With DFT-r2SCAN, we obtain for BaPd3Al2 in P6/mmm a mean Ba Bader volume of 24.6 Å³, a mean Pd Bader volume of 24.3 Å³ and a mean Al Bader volume of 9.2 Å³.